Calculated properties

r2SCAN+rVV10 predicts that polar orthorhombic (Pca21) Hf0.5Zr0.5O2 with Al on 6.25% of the cation sites and compensating vacancies on 1.56% of the O sites ((111) film, -2% epitaxial strain, one Hf15Zr15Al2O63 SQS supercell) (remark: the polar phase is strongly distorted) has a mean Z* of Al of 3.31 e, a mean Z* of Hf of 5.20 e, a mean Z* of Zr of 5.27 e and a mean Z* of O of -2.60 e. r2SCAN+rVV10 predicts that wurtzite-structure Al0.67Sc0.33N with 16.7% of its cation sites occupied by Ga ((0001) film, -2% epitaxial strain, one Al24Sc16Ga8N48 SQS supercell) has a mean in-plane Born effective charge of Al (plane normal to c) of 2.64 e, a mean Z*_∥(Al), parallel to c of 2.71 e, a mean in-plane Born effective charge of Sc (plane normal to c) of 3.04 e, a mean Z*_∥(Sc), parallel to c of 3.19 e, a mean in-plane Born effective charge of Ga (plane normal to c) of 2.63 e and a mean Z*_∥(Ga), parallel to c of 2.83 e. r2SCAN+rVV10 predicts that wurtzite AlN:B with 25% cation substitution and B columns running along the c axis (no external stress, supercell composition Al36B12N48) has a mean in-plane Born effective charge of Al (plane normal to c) of 2.55 e, a mean Z*_∥(Al), parallel to c of 2.76 e, a mean in-plane Born effective charge of B (plane normal to c) of 2.28 e, a mean Z*_∥(B), parallel to c of 2.23 e, a mean in-plane Born effective charge of N (plane normal to c) of -2.48 e and a mean Z*_∥(N), parallel to c of -2.63 e. r2SCAN+rVV10 predicts that wurtzite Al0.75Sc0.25N with Ga on 8.33% of the cation sites (stress-free, one quasi-random Al32Sc12Ga4N48 cell) has a mean in-plane Born effective charge of Al (plane normal to c) of 2.61 e, a mean Z*_∥(Al), parallel to c of 2.73 e, a mean in-plane Born effective charge of Ga (plane normal to c) of 2.65 e, a mean Z*_∥(Ga), parallel to c of 2.76 e, a mean in-plane Born effective charge of Sc (plane normal to c) of 2.99 e and a mean Z*_∥(Sc), parallel to c of 3.25 e. r2SCAN+rVV10 gives Al:Hf0.5Zr0.5O2, tetragonal P42/nmc, 6.25% cation-site substitution with 1.56% compensating and 3.12% additional uncompensated O-site vacancies (cell and ions relaxed to zero stress, single Hf15Zr15Al2O61 SQS cell) (remark: the cell is held, and may deform if free) a mean Z* of Al of 3.15 e, a mean Z* of Hf of 5.31 e, a mean Z* of Zr of 5.07 e and a mean Z* of O of -2.65 e. r2SCAN+rVV10 gives (Mg, Ge)-codoped w-AlN with Mg on 4.17% and Ge on 4.17% of cation sites (cell and ions relaxed to zero stress, single Al44Mg2Ge2N48 SQS cell) a mean in-plane Born effective charge of Al (plane normal to c) of 2.54 e, a mean Z*_∥(Al), parallel to c of 2.69 e, a mean in-plane Born effective charge of Mg (plane normal to c) of 1.81 e, a mean Z*_∥(Mg), parallel to c of 1.94 e, a mean in-plane Born effective charge of Ge (plane normal to c) of 2.98 e and a mean Z*_∥(Ge), parallel to c of 3.16 e. r2SCAN+rVV10 gives (Sr, Ti)-codoped w-AlN with Sr on 8.33% and Ti on 8.33% of cation sites (cell and ions relaxed to zero stress, single Al40Sr4Ti4N48 SQS cell) a mean in-plane Born effective charge of Al (plane normal to c) of 2.59 e, a mean Z*_∥(Al), parallel to c of 2.74 e, a mean in-plane Born effective charge of Sr (plane normal to c) of 2.32 e, a mean Z*_∥(Sr), parallel to c of 2.49 e, a mean in-plane Born effective charge of Ti (plane normal to c) of 3.51 e and a mean Z*_∥(Ti), parallel to c of 3.91 e. r2SCAN+rVV10 predicts that wurtzite-structure AlN with 8.33% of its cation sites occupied by La ((0001) film, -3% epitaxial strain, one Al44La4N48 SQS supercell) has a mean in-plane Born effective charge of Al (plane normal to c) of 2.57 e, a mean Z*_∥(Al), parallel to c of 2.71 e, a mean in-plane Born effective charge of La (plane normal to c) of 3.84 e, a mean Z*_∥(La), parallel to c of 3.99 e, a mean in-plane Born effective charge of N (plane normal to c) of -2.67 e and a mean Z*_∥(N), parallel to c of -2.81 e. r2SCAN+rVV10 predicts that wurtzite AlN with substitutional Zn (8.33% of cations) and substitutional O (8.33% of anions) (cell and ions relaxed to zero stress, single Al44Zn4N44O4 SQS cell) has a mean in-plane Born effective charge of Al (plane normal to c) of 2.54 e, a mean Z*_∥(Al), parallel to c of 2.69 e, a mean in-plane Born effective charge of Zn (plane normal to c) of 1.80 e, a mean Z*_∥(Zn), parallel to c of 1.98 e, a mean in-plane Born effective charge of N (plane normal to c) of -2.50 e and a mean Z*_∥(N), parallel to c of -2.65 e. r2SCAN+rVV10 predicts that wurtzite-structure AlN with 25% of its cation sites occupied by Sc ((0001) film, +1% epitaxial strain, one Al36Sc12N48 SQS supercell) has a mean in-plane Born effective charge of Al (plane normal to c) of 2.61 e, a mean Z*_∥(Al), parallel to c of 2.75 e, a mean in-plane Born effective charge of Sc (plane normal to c) of 2.96 e, a mean Z*_∥(Sc), parallel to c of 3.28 e, a mean in-plane Born effective charge of N (plane normal to c) of -2.70 e and a mean Z*_∥(N), parallel to c of -2.88 e. r2SCAN+rVV10 gives vacancy-compensated Mg-doped wurtzite Al0.75Sc0.25N (Mg on 12.5% of cation sites, vacancies on 4.17% of N sites) (cell and ions relaxed to zero stress, single Al30Sc12Mg6N46 SQS cell) a mean in-plane Born effective charge of Al (plane normal to c) of 2.55 e, a mean Z*_∥(Al), parallel to c of 2.63 e, a mean in-plane Born effective charge of Mg (plane normal to c) of 1.84 e, a mean Z*_∥(Mg), parallel to c of 1.87 e, a mean in-plane Born effective charge of Sc (plane normal to c) of 3.01 e and a mean Z*_∥(Sc), parallel to c of 3.39 e. r2SCAN+rVV10 gives wurtzite-structure Al0.83Sc0.17N with 12.5% of its cation sites occupied by Gd (cell and ions relaxed to zero stress, single Al34Sc8Gd6N48 SQS cell) a mean in-plane Born effective charge of Al (plane normal to c) of 2.63 e, a mean Z*_∥(Al), parallel to c of 2.75 e, a mean in-plane Born effective charge of Gd (plane normal to c) of 3.09 e, a mean Z*_∥(Gd), parallel to c of 3.39 e, a mean in-plane Born effective charge of Sc (plane normal to c) of 3.07 e and a mean Z*_∥(Sc), parallel to c of 3.31 e.